Compound  Space group  System  Functional  N K-edge E_0 (first inflection, FCH) [eV]  N K-edge first-peak energy with a full core hole [eV]  σ_abs at the first N K-edge XAS peak (FCH) [Mb]  N K-edge XAS energy at maximum intensity, E_max (FCH) [eV]
Hf2ON  R-3m  element: N, hole: whole  r²SCAN, with a whole hole  398.7  400.33  1.988  400.3